Simulation summary

orthorhombic TaAlO4 in Cmmm | SevenNet-l3i5 (machine-learned potential) | Hill shear modulus: 110.8 GPa | modulus of elasticity (Hill average): 283.3 GPa
orthorhombic InSe in Pnnm | PBEsol | Hill shear modulus: 19.13 GPa | modulus of elasticity (Hill average): 47.92 GPa | Poisson's ratio νH in the Hill approximation: 0.252 | longitudinal sound velocity vl (polycrystalline): 3.026 km/s | polycrystalline transverse sound velocity: 1.742 km/s
trigonal ordered Zn0.5Hg0.5Se0.5Te0.5 in P3m1 | PBE | Hill shear modulus: 16.99 GPa | modulus of elasticity (Hill average): 45.05 GPa | C11: 65.83 GPa | C12: 33.84 GPa | C13: 26.56 GPa | C33: 83.56 GPa
SnSi5 in P3m1, on the lattice of GeSi5 | PET-OMat-S (machine-learned potential) | Hill shear modulus: 46.07 GPa | modulus of elasticity (Hill average): 120.2 GPa | C11: 167.0 GPa | C12: 69.15 GPa | C13: 64.95 GPa | C33: 190.6 GPa
tetragonal Ti2SrEuO6 in P4/mmm | MACE-MPA-0 (machine-learned potential) | Hill shear modulus: 104.9 GPa | modulus of elasticity (Hill average): 262.8 GPa | C11: 318.6 GPa | C12: 107.0 GPa | C13: 105.9 GPa | C33: 317.2 GPa
stannite HgCu2SiTe4 in I-42m | WC | Hill shear modulus: 20.04 GPa | modulus of elasticity (Hill average): 53.46 GPa | C11: 72.42 GPa | C12: 45.79 GPa | C13: 45.12 GPa | C33: 66.25 GPa
monoclinic VTiHf2N4 in P2/m | MACE-MPA-0 (machine-learned potential) | Hill shear modulus: 120.8 GPa | modulus of elasticity (Hill average): 309.1 GPa | Poisson's ratio νH in the Hill approximation: 0.279 | longitudinal sound velocity vl (polycrystalline): 6.241 km/s | polycrystalline transverse sound velocity: 3.455 km/s | Debye temperature (elastic): 523.4 K
Sr2HfPbO6 in Fm-3m | MACE-MPA-0 (machine-learned potential) | Hill shear modulus: 74.55 GPa | modulus of elasticity (Hill average): 190.7 GPa | C11: 271.4 GPa | C12: 79.69 GPa | C44: 62.98 GPa | Poisson's ratio νH in the Hill approximation: 0.279